Computed values

crystal & symmetry & case & theory & result \\
\hline
scandium aluminum nitride (Sc3AlN4) & #166 & germanium substitutional on aluminum (Ge_Al), 1 of 4 replaced & DFT (PBEsol) & lattice constant a 3.096 Å; c-axis length 30.33 Å; avg. dopant–NN distance (6 neighbors) 2.099 Å; relative change in volume per atom 0.105 % \\
Al2BAs3 & #156 & germanium substitutional on boron (Ge_B) (site 2 of 2), 1 of 6 replaced & r2SCAN meta-GGA & lattice constant a 3.845 Å; c-axis length 19.12 Å; avg. dopant–NN distance (4 neighbors) 2.613 Å; relative change in volume per atom 2.660 % \\
magnesium gallium oxide (MgGa2O4) & #141 & indium substitutional on gallium (In_Ga), 1 of 8 replaced & DFT (PBE) & lattice constant a 6.039 Å; c-axis length 8.521 Å; avg. dopant–NN distance (6 neighbors) 2.167 Å; relative change in volume per atom 2.751 % \\
TiSiO4 & #5 & fluorine substitutional on oxygen (F_O) (site 4 of 5), 12.5% F doping & DFT (PBE) & lattice constant a 5.782 Å; lattice parameter b 9.991 Å; c-axis length 8.973 Å; avg. dopant–NN distance (2 neighbors) 1.775 Å; relative change in volume per atom 3.794 % \\
InGaSe2 & Cm & - & PBE+D3(BJ) & lattice constant a 16.49 Å; lattice parameter b 3.895 Å; c-axis length 12.09 Å; crystallographic density Dx 5.294 g/cm^3; mean NN distance 2.536 Å; β (conventional cell) 123.9 ° \\
lithium magnesium gallium oxide (LiMg6GaO8) & #123 & - & DFT (PBE) & lattice constant a 4.233 Å; c-axis length 8.490 Å \\
In2Al2N3P & #8 & sulfur substitutional on nitrogen (S_N) (next to 2 Al), 1 of 12 replaced & DFT (PBEsol) & lattice constant a 12.98 Å; lattice parameter b 3.523 Å; c-axis length 6.129 Å; avg. dopant–NN distance (2 neighbors) 2.348 Å; relative change in volume per atom 4.100 % \\
Mo4SSe4Te3 & #156 & scandium substitutional on molybdenum (Sc_Mo) (site 1 of 4), 1 of 12 replaced & rev-vdW-DF2 & lattice constant a 3.386 Å; c-axis length 26.64 Å; avg. dopant–NN distance (6 neighbors) 2.738 Å; relative change in volume per atom 1.211 % \\
Ge3Si3N8 & #174 & carbon substitutional on nitrogen (C_N) (next to 3 Ge), 1 of 16 replaced & DFT (PBE) & lattice constant a 7.941 Å; c-axis length 3.007 Å; avg. dopant–NN distance (3 neighbors) 1.904 Å; relative change in volume per atom 1.138 % \\
PbFCl & #194 & - & DFT (PBE) & lattice constant a 4.250 Å; c-axis length 8.322 Å \\
SnPtSe2S2 & - & two-dimensional crystal & DFT (PBEsol) & lattice constant a 3.665 Å; lattice parameter b 6.321 Å; mean NN distance 2.463 Å; distance between the outermost atomic planes 3.105 Å; average distance between S and its 3 nearest neighbours 2.452 Å; average distance between Se and its 3 nearest neighbours 2.623 Å \\
copper chromium aluminum telluride (CuCr4AlTe8) & #119 & antimony substitutional on tellurium (Sb_Te) (next to 1 Al and 3 Cr), 1 of 16 replaced & DFT (PBE) & lattice constant a 8.026 Å; c-axis length 11.37 Å; avg. dopant–NN distance (4 neighbors) 2.721 Å; relative change in volume per atom -0.610 % \\